Simulation summary

We ran r2SCAN + T-matrix on Sc on Si's site in 3C-SiC (space group F-43m) (charge -1) (remark: not checked against measurements; the defect's scattering is probably a little low; a weak resonance can come from the cell's size) and found that its resonant phonon-scattering frequency is 6.0 THz.
We ran ωB97X-D3(BJ) on gaseous Al(CH3CH(CH3)O)(OSi(NH2)3)(CH3) and found that its dipole moment is 4.51 D.
We ran PBEsol on HSE06 geometries on a vacancy on the aluminum sublattice (VAl) in theta-Al₂O₃ (charge -1, spin 1, on the Al site with 4 O at a mean 1.77 Å, about C2h symmetry, nucleus: Al with 6 O at 1.85 to 2.02 Å, 1.89 Å from the atom with the most spin, mean of 4 alike) and found that its quadrupole coupling eQVzz/h of ²⁷Al is 3.32 MHz and its net spin on the atom (in its Voronoi cell) is -0.004 electrons.
We ran detailed balance with unit sticking on r2SCAN+rVV10//rev-vdW-DF2 on C₂H₆* on Rh(211) (remark: the same calculation in rev-vdW-DF2 missed its lab check on binding energies; the slab's lower magnetic state isn't used) and found that its log10 of the desorption rate constant in s⁻¹ (200 °C) is 8.8, its log10 of the desorption rate constant in s⁻¹ (300 °C) is 9.7 and its log10 of the desorption rate constant in s⁻¹ (400 °C) is 10.4.